First-principles data

DFT-r2SCAN predicts that a neutral Al vacancy defect (v<sub>Al</sub>) in TaPtAl (No. 216) (24-atom simulation cell) (remark: doubtful) has a total spin moment per cell of 0.183 Bohr magnetons and a largest on-site spin moment of 0.029 Bohr magnetons. MS1 predicts that a neutral Ag vacancy defect (v<sub>Ag</sub>) (site 1 of 2) in Au<sub>4</sub>Ag<sub>3</sub>Al (No. 123) (32-atom simulation cell) has a density of electronic states g(E) within roughly 0.4 eV on either side of the Fermi level of 0.283 states/eV per atom. optPBE-vdW predicts that Cd replacing Pd (Cd<sub>Pd</sub>) in PdNi<sub>2</sub>Sn (No. 123) (1-in-8 replacement) (remark: doubtful: it includes the strain energy of another functional's geometry) has a substitution energy E<sub>sub</sub> of 1.01 eV. DFT-HSE06 predicts that SrYLuF8 (C2) has an average distance between Y and its 8 nearest neighbours of 2.263 angstrom and an average distance between Lu and its 8 nearest neighbours of 2.247 angstrom. PBEsol+D4 gives Li<sub>2</sub>UN<sub>2</sub> (No. 164) a density of electronic states g(E) within roughly 0.4 eV on either side of the Fermi level of 0.840 states/eV per atom, a spin polarization around the Fermi energy of 50.21 % and a largest on-site spin moment of 1.244 Bohr magnetons. DFT-r2SCAN predicts that Ti<sub>2</sub>IrSi<sub>2</sub> (No. 12) has a density of electronic states g(E) within roughly 0.4 eV on either side of the Fermi level of 0.590 states/eV per atom. r²SCAN+rVV10 gives a neutral C vacancy defect (v<sub>C</sub>) (site 2 of 5) in Nb<sub>2</sub>Si<sub>3</sub>C<sub>5</sub> (No. 156) (relative to the pure elements, supercell of 40 atoms) a formation energy E<sub>f</sub> of 1.93 eV. DFT-HSE06 gives Sn<sub>2</sub>Ge<sub>3</sub>C (No. 44) a density of electronic states g(E) within roughly 0.2 eV on either side of the Fermi level of 0.086 states/eV per atom. r²SCAN+rVV10 gives SrPb<sub>2</sub>O<sub>2</sub>Cl<sub>2</sub> (No. 12) a mean interlayer d-spacing of 6.393 angstrom. PET-OMat-S (machine-learned potential) gives Sc<sub>4</sub>IrCo<sub>2</sub> (No. 166) a lowest optical phonon frequency at Γ (imaginary shown as negative) of 117.4 1/cm. PET-MAD-S 1.6 (machine-learned potential) gives a neutral Cu-on-Y antisite (Cu<sub>Y</sub>) in YPt<sub>2</sub>Cu (No. 123) (relative to the pure elements, supercell of 32 atoms) a formation energy E<sub>f</sub> of 3.04 eV. PET-OMat-S (machine-learned potential) predicts that LaLu<sub>3</sub>Cr<sub>4</sub>C<sub>2</sub>Si<sub>4</sub> (No. 38) has a Hill shear modulus of 71.61 GPa, a Hill-averaged Young's modulus of 174.7 GPa, a Γ-point frequency of the computational cell's topmost phonon branch of 638.7 1/cm, an alloy formation enthalpy from the I4/mmm parent compounds La<sub>2</sub>Cr<sub>2</sub>CSi<sub>2</sub> and Lu<sub>2</sub>Cr<sub>2</sub>CSi<sub>2</sub> of 26.89 meV/atom, a Poisson's ratio ν<sub>H</sub> in the Hill approximation of 0.220 and a v<sub>L</sub> (polycrystal) of 5.203 km/s.